Task: estimate the HSE result for RbCdBr<sub>2</sub>F [#11].
Answer: calculated E<sub>g</sub> 4.21 eV

Task: estimate the HSE result for Sr2OIBr [C2/m].
Answer: calculated E<sub>g</sub> 4.81 eV

Task: estimate the HSE result for AgAuGa<sub>2</sub>O<sub>4</sub> [#187].
Answer: calculated E<sub>g</sub> 0.82 eV

Task: estimate the r2SCAN+rVV10 result for KScGe<sub>2</sub>Cl<sub>8</sub> [#2].
Answer: calculated E<sub>g</sub> 3.42 eV